{"formula": "In6P4AsSb", "sg": "P3m1, trigonal", "case": "biaxially strained by -3% in the (0001) plane", "xc": "rMS-RPBEl", "V/N [Å³ per atom]": 27.0}